Simulation summary

Crystal & Symmetry & Case & Method & Remark & Result \\
\hline
corundum (Al2O3) & - & Be_Al defect, charge +2, C3 symmetry, local vibrational mode: the only one, 2-fold degenerate & PBEsol at r²SCAN's lattice & its lab check passed, but had no case like this; the ground state's spin is unsure; may lie within the host's longitudinal optical band & ω_harm 900 1/cm \\
isolated Co adatom on monolayer WS2 under 1.5% biaxial tensile strain & - & - & r²SCAN+rVV10 & - & nearest-neighbor S distance at the lowest-energy site 2.10 Å; adsorption height at the most stable site, measured from the clean surface's topmost atom 0.96 Å; Bader charge at the most stable site 0.50 e; unsigned Hirshfeld spin moment of the adatom in its ground-state adsorption site 1.15 μB \\
alpha-quartz SiO2 & P3221 & C on Si's site next to Ge on Si's site, net spin 1 μB at charge +1 and 0 μB at charge 0 & HISS & such values missed their lab check & Franck–Condon shift dFC in charge state 0, from the geometry of charge state +1 3.13 eV \\
a bilayer of α-In2Se3-type In2Te3 (fourfold side down) in AbBcA BaAcB stacking & - & sites lettered from the bottom, anions in capitals & optB86b-vdW & not checked against measurements; rough, as the gap is nearly or fully closed; a layer's own planes slip at some shifts, so it may keep its form only by symmetry & valence band maximum with respect to the top-surface vacuum level -5.600 eV; conduction band minimum relative to the top vacuum level -5.563 eV \\
gaseous HfCl2I2 & - & - & ωB97X-D3(BJ) & - & electric dipole moment 0.50 D \\
gas-phase dissociative ionization e⁻ + TeMePh → TeMe⁺ + Ph + 2 e⁻ & - & - & ωB97M-V//ωB97X-D3(BJ) & not checked against measurements & reaction threshold energy from thermochemistry at 0 K 11.01 eV \\
cubic GaAs & - & Ag_Ga defect, charge -1, spin 1/2, about C1 symmetry, nucleus: As with 3 Ga at 2.42 to 2.44 Å and 1 Ag at 2.55 Å, with the most spin & HSE06 & sensitive to the k-mesh; the isotropic part lacks core polarization; in a test radical the isotropic part was over 25% off the all-electron value & ⁷⁵As principal hyperfine coupling constant of smallest magnitude 40.8 MHz; arsenic-75 hyperfine tensor eigenvalue with the middle absolute value 42.2 MHz; largest-magnitude principal value of the ⁷⁵As hyperfine tensor 367 MHz \\
vapor-phase ligand metathesis of HfHI3 with AlH3 giving HfH2I2 and AlH2I & - & - & ωB97M-V//ωB97X-D3(BJ) & not checked against measurements & enthalpy change from reactants to products at 298 K 43.0 kJ mol⁻¹; ΔGr at 1 bar and 100 °C 32.4 kJ mol⁻¹; ΔGr at 1 bar and 200 °C 28.7 kJ mol⁻¹; ΔGr at 1 bar and 300 °C 24.8 kJ mol⁻¹; ΔGr at 1 bar and 400 °C 20.8 kJ mol⁻¹ \\
monoclinic ZrO2 & P21/c & Cl on O's site next to Mg on Zr's site, charge 0, spin 1/2, on the O site with 3 Zr at a mean 2.09 Å, about C1 symmetry, nucleus: Mg with 5 O at 1.95 to 2.45 Å and 1 Cl at 2.34 Å, part of the defect, 2.33 Å from the atom with the most spin & HSE06 & this charge is never the stable one; the isotropic part lacks core polarization & isotropic hyperfine constant a(²⁵Mg) 1.31 MHz; anisotropic ²⁵Mg hyperfine coupling constant b (A∥ = a + 2b) -0.23 MHz \\
Pd2Al3 & P-3m1 & freestanding 0.8-nm-thick (10-10)-oriented thin film, 7 atomic planes, top and bottom surfaces terminated by aluminum & PBEsol on rescaled r²SCAN geometries & - & density of states at the Fermi level 0.244 states/(eV atom) \\
Hf2Si2O5N2 (amorphous) & - & reaction Hf-O + NH3 → Hf-NH2 + H-O of one molecule with one Hf-O bond, at one Hf–O–Hf linkage of 147°, 1.96 Å breaking bond selected for a low-energy final state, target Hf bonded to 6 O, leaving O to 2 Hf & transition-state theory on r²SCAN+rVV10 & not checked against measurements; a learned potential made the glass; other bonds change too; includes the molecule's move from another atom, where it may react more easily; the attacked bond doesn't fully break; no tunnelling or back reaction & log10 of the pre-exponential factor in s⁻¹ at 25 °C, including the zero-point contribution 14.8; log10 of the pre-exponential factor in s⁻¹ at 400 °C, including the zero-point contribution 13.6; log10 of the pre-exponential factor in s⁻¹ at 900 °C, including the zero-point contribution 13.2 \\
Rh & Fm-3m & interstitial C next to a vacancy of Rh & PBEsol + defect scattering theory & - & dρ_0/dc (c → 0) 4.29 μΩ cm per at.% \\
the gas-phase dissociative electron attachment e⁻ + RuCpEt → RuEt⁻ + Cp & - & - & CCSD(T)//ωB97X-D3(BJ) & not checked against measurements; some of this molecule's thresholds have a large triples correction & reaction threshold energy from thermochemistry at 0 K 3.78 eV \\
gaseous SiCl2(NHtBu) & - & name: (tert-butylamido)dichlorosilicon & G0W0@ωB97X-D3(BJ)//ωB97X-D3(BJ) & not checked against measurements & binding energy of occupied level 13 counted down from the HOMO, degenerate levels counted once 13.9 eV; binding energy of occupied level 14 counted down from the HOMO, degenerate levels counted once 14.3 eV; binding energy of occupied level 15 counted down from the HOMO, degenerate levels counted once 14.8 eV; binding energy of occupied level 16 counted down from the HOMO, degenerate levels counted once 15.6 eV; binding energy of occupied level 17 counted down from the HOMO, degenerate levels counted once 16.5 eV; binding energy of occupied level 18 counted down from the HOMO, degenerate levels counted once 17.6 eV \\
zinc blende Zn0.67Mg0.33O doped with Si on 2.08% of cation sites, charge-compensated by cation vacancies on 2.08% of cation sites & - & fully relaxed, single Zn30Mg16SiO48 SQS & PBEsol & not checked against measurements & energy above the wurtzite phase 24.9 meV per formula unit \\
β-Ga2O3 & C2/m & Cl_O defect, O site with CN = 3, q = +1, Cs defect geometry & RPBE at r²SCAN's lattice & - & d_min(Cl–Ga) at the defect 2.311 Å \\
H-covered 3C-SiC(001) 2×1 surface & - & reaction Al(CH3)3(g) + H* → Al(CH3)2* + CH4(g) (exchange with a surface group; the two bonds swap partners) at a surface Si atom, in-plane supercell area 1.52 nm² & r²SCAN+rVV10 & - & product-state bond length of the newly formed Al–Si bond 2.50 Å \\
anatase TiO2 & I41/amd & F on O's site next to Mg on Ti's site, charge 0, spin 1/2, about C2v symmetry & HSE06 & this charge is never the stable one & total net spin on fluorine atoms 0.00 electrons; total net spin on magnesium atoms 0.00 electrons; total net spin on oxygen atoms 1.05 electrons; total net spin on titanium atoms -0.05 electrons \\
8-formula-unit SrZrO3 perovskite supercell with 1 Zn substituted for Sr & - & stress-free cell, symmetry Pm & PBEsol & not checked against measurements; its force constants are noisier than usual & lowest Γ-point optical phonon frequency (40-atom cell, no LO-TO splitting) 72 1/cm; highest zone-centre optical phonon frequency in the 40-atom cell without LO-TO splitting 781 1/cm \\
TiN & Fm-3m & freestanding nanowire (growth direction [110], diameter 1.58 nm), Ti31N31 per period, 62 atoms in total & RPBE on rescaled r²SCAN geometries & - & density of states at the Fermi level 0.346 states/(eV atom) \\
Ni2Al3 & P-3m1 & dissolved Sc, rich limits set by the pure elements or spontaneous vacancies, ignoring other compounds & optB86b-vdW on r²SCAN geometries & the same calculation in r2SCAN missed its lab check; may not be converged with the cell's size; this route is in doubt & equilibrium Ea for Ni-vacancy-assisted diffusion from the ground-state site, Ni-rich 6.42 eV; Al-rich equilibrium activation enthalpy of diffusion via V_Ni, with its most stable site as the zero of energy 2.31 eV \\
phosphorus at the asymmetric Σ9 (111)/(-1-15)[1-10] tilt boundary in face-centered cubic copper & - & replacing the most tightly squeezed copper atom, one solute atom for every 1.00 nm² & r2SCAN & this method missed its lab check & E_seg vs. substitutional solute in bulk Cu (E_seg < 0: segregation favored) -0.43 eV \\
a-In-Zn-O (cation ratio In:Zn = 1:2) & - & O atom (bonded to 3 Zn; 2.81 Å from the defect) at an O vacancy with two H 4.1 and 4.2 Å away (charge 0; as two H on metals; the missing O was bonded to 4 In; the metals nearest to the vacant site are In at 2.3 Å, In at 2.6 Å, In at 2.6 Å, In at 2.8 Å and Zn at 3.0 Å) & LAK on r²SCAN geometries & such values missed their lab check; a learned potential made the glass & ¹⁷O quadrupolar coupling constant C_Q 3.42 MHz \\
molybdenum (100) (clean starting surface, added fluorine coverage 15.2 nm⁻²) & - & recoil ejection of F from the surface, primary knock-on atom F in the topmost position, 2 F–Mo bonds to the slab, directed along the normal toward vacuum, 0.79 nm² cell, 0 K & r²SCAN molecular dynamics & this method missed its lab check on differences between elements' cohesive energies & threshold recoil energy 4.82 eV; ratio of threshold recoil energy to frozen-atom removal energy 1.03 \\